Calculated properties

Formula, Symmetry, System, Theory, Remark, Electron affinity [eV], experimental value
Sb2OS2, C2/m, "sheet, 2 layers", SCAN, -, 3.6, -
Pb₃CdTe₄ (100) surface, C2/m, 7.3 Å film, HSE06@PBE, -, 3.7, -
wurtzite InN, P63mc, "(11-20) surface, 5.3 Å film", RPBE, -, 4.6, InN (P63mc): electron affinity = 5.8 eV (approximate)
Sn₂AsBr, Pmn2₁, "two-dimensional crystal, 2 layers", rev-vdW-DF2, -, 4.9, -
CuPt-ordered InGaSb2, R3m, "(11-20) surface, 6.7 Å film", PBE, -, 4.4, -
CdZnSe2, Pmc21, "(010) surface, 21.6 Å film", HSE06@PBE, -, 4.2, -
dicesium tin hexaiodide double perovskite (111) surface, -, 13.9 Å film, LDA, -, 5.6, -
aluminium trichloride, -, "Se incorporated on the Cl sublattice (SeCl) in a sheet, under +1% of biaxial strain in its plane, 16.7% Se", HSE06@PBE, doubtful, 5.8, -
Sb₂STe₂, R3m, "two-dimensional crystal, 2 layers", HSE06@PBE, doubtful, 3.7, -
CdInAlO₄ (112̄0) surface, R3m, 5.0 Å film, PBE, -, 4.7, -
ilmenite-type zinc metatitanate (0001) surface, R3̄, 18.4 Å film, r2SCAN, -, 3.1, -
Sn₃S₄Se₂, -, two-dimensional crystal, PBEsol, doubtful, 5.1, -